Compound, Symmetry, Case, Functional, Net magnetic moment [μB per atom]
Fe2CoPd5, "P4/mmm, #123", (100) plane strained biaxially by +1.5%, SCAN, 1.29